Simulation summary

the gas-phase reaction HfCl4(AsH3) → HfCl4 + AsH3
functional: PBE0-D3(BJ)
R(Hf-As_LG) in the reactant, LG = leaving group: 2.972 Å
total Wiberg-Mayer bond index to the leaving ligand: 0.33
relaxed stretching force constant of the bond being broken: 37 N/m
Bader charge of the leaving ligand in the reactant: 0.09 e
electronic dissociation energy to unrelaxed fragments: 63 kJ/mol